hexagonal tungsten disulfide (WS2) (P63/mmc) by LDA => Hill shear modulus 48.92 GPa, VRH Young's modulus 116.8 GPa, elastic stiffness coefficient c11 265.2 GPa, elastic stiffness coefficient c12 57.41 GPa, elastic stiffness coefficient c13 11.06 GPa, elastic stiffness coefficient c33 54.09 GPa [measured: WS2 (P63/mmc): Young's modulus = 302.4 GPa (monolayer)]
hexagonal MoS2Se2W (P-6m2), 2/2 superlattice by GFN1-xTB (tight binding) => bulk modulus 54 GPa
rhombohedral Ga2NP (R3m) by PBE => volume per atom 16.2 Å³ per atom
tetragonal CuIr (P4/mmm), 1/1 superlattice by WC+SOC => D(E) averaged from about 0.4 eV below to about 0.4 eV above EF 1.328 states/eV per atom
orthorhombic CdSeTeZn (Pmm2), 1/1 superlattice by PBEsol => mass per unit volume 5.738 g/cm3, mean distance to the closest neighbouring atom 2.559 Å, unit-cell parameter a 4.250 Å, cell length b 4.300 Å, c 6.087 Å, mean separation ⟨d⟩ between cadmium and its 4 closest neighbors 2.703 Å
chromium diselenide (CrSe2), two-dimensional crystal, double layer, interlayer rotation 180°, Se–Se eclipsed across the interface by r2SCAN+rVV10 => calculated electronic band gap 0.00 eV
Zr4S4SeTe3 (Cm) by SevenNet-0 (machine-learned potential) => Hill shear modulus 11.55 GPa, VRH Young's modulus 30.06 GPa, highest Γ-point phonon frequency of the simulation cell 288.0 1/cm, VRH Poisson's ratio 0.302, longitudinal sound speed in the polycrystalline material 2.894 km/s, aggregate shear-wave velocity VS 1.542 km/s
hexagonal BaLaSi4 (P6/mmm) by PET-OMAD-S (machine-learned potential) => elastic stiffness coefficient c44 50.52 GPa